Crystal & Symmetry & System & Method & Remark & Result \\
\hline
rhombohedral YOF & R-3m & Mo on Y's site & DD-RSH-CAM & less sure for a partly filled d or f shell; the host's gap may be too wide & acceptor level (0/−) above E$_{v}$ 5.86 eV; acceptor level (0/−) below E$_{c}$ 2.66 eV; double acceptor level (−/2−) above E$_{v}$ 6.88 eV; double acceptor level (−/2−) below E$_{c}$ 1.64 eV \\
silicon (Si) & - & (C$_\text{Si}$ + H$_\text{i}$) complex, spin magnetic moments of 1 and 0 μB in charge states 0 and -1, respectively & DD-r2SCAN & - & acceptor level (0/−) above E$_{v}$ 1.09 eV; acceptor level (0/−) below E$_{c}$ 0.06 eV \\
in-layer W interstitial defect in free-standing ML 2H-WS$_{2}$ & - & - & HSE06 hybrid DFT & the same atoms are lower as another defect; such values missed their lab check & donor level (+/0) above E$_{v}$ 0.17 eV; donor level (+/0) below E$_{c}$ 2.19 eV; Fermi-level position of the +1/0 charge-state transition, with the vacuum level as zero -5.94 eV; acceptor level (0/−) above E$_{v}$ 2.47 eV; acceptor level (0/−) below E$_{c}$ -0.11 eV; Fermi-level position of the 0/-1 charge-state transition, with the vacuum level as zero -3.64 eV \\
monoclinic ordered Hf$_{0.5}$Zr$_{0.5}$O$_{2}$ & P2$_{1}$, monoclinic & Y$_\text{Hf}$, ordered phase of the alloy & DD-RSH-CAM & this method missed its lab check & transition level (+/−) above E$_{v}$ 1.51 eV; transition level (+/−) below E$_{c}$ 5.23 eV \\
BN & F-43m & interstitial P & r2SCAN with HSE06 band edges & a lower state may be missing; an unsure finite-size correction; the host's gap may be too narrow; the guest may have taken a host atom's site & transition level (3+/+) above E$_{v}$ 1.92 eV; transition level (3+/+) below E$_{c}$ 3.87 eV \\
interstitial Cr inside the layer in free-standing monolayer 2H-MoS2 & - & - & dielectric-dependent range-separated hybrid r2SCAN & the same atoms are lower as another defect; such values missed their lab check & donor level (+/0) above E$_{v}$ 0.74 eV; donor level (+/0) below E$_{c}$ 2.01 eV; Fermi-level position of the +1/0 charge-state transition, with the vacuum level as zero -5.92 eV; acceptor level (0/−) above E$_{v}$ 2.19 eV; acceptor level (0/−) below E$_{c}$ 0.57 eV; Fermi-level position of the 0/-1 charge-state transition, with the vacuum level as zero -4.47 eV \\
adsorbed hydrogen atom on a freestanding β-Sb monolayer & - & - & rev-vdW-DF2 & such values missed their lab check & donor level (+/0) above E$_{v}$ 0.19 eV; donor level (+/0) below E$_{c}$ 1.03 eV; Fermi-level position of the +1/0 charge-state transition, with the vacuum level as zero -4.77 eV; acceptor level (0/−) above E$_{v}$ 0.94 eV; acceptor level (0/−) below E$_{c}$ 0.28 eV; Fermi-level position of the 0/-1 charge-state transition, with the vacuum level as zero -4.01 eV \\
alpha-aluminium oxide & - & N$_\text{i}$ & DD-RSH-CAM & a lower state may be missing; the host's gap may be too wide; this method missed its lab check & transition level (3+/+) above E$_{v}$ 3.69 eV; transition level (3+/+) below E$_{c}$ 6.29 eV; donor level (+/0) above E$_{v}$ 3.71 eV; donor level (+/0) below E$_{c}$ 6.27 eV; acceptor level (0/−) above E$_{v}$ 5.28 eV; acceptor level (0/−) below E$_{c}$ 4.70 eV \\